Simulation summary

Formula, Space group, System, Functional, Result
Ru2RhPt, Pmm2, "Au substituting for Ru (next to 2 Pt, 4 Rh and 6 Ru), 25% Au", GGA-PBE, density of states within about 0.4 eV of the Fermi level 1.402 states/eV per atom
N3 Sc2 V1, #164, "Ti_V, on 1 of 4 sublattice sites", optB88-vdW, density of states within about 0.4 eV of the Fermi level 0.319 states/eV per atom
hexagonal Ag2O, P-3m1, "neutral O vacancy, 27-atom cell, O-rich", LDA, defect formation energy 0.11 eV
ordered Cd₀.₅Zn₀.₅Sn₀.₇₅Ge₀.₂₅O₃, #146, -, MACE-MPA-0 (machine-learned potential), elastic constant C44 8.40 GPa; highest zone-centre vibration of the computed cell 606.7 cm⁻¹; energy of mixing from CdZnSn2O6 and CdZnGe2O6 in the R3 structure 11.84 meV/atom; Poisson's ratio (Hill average) 0.400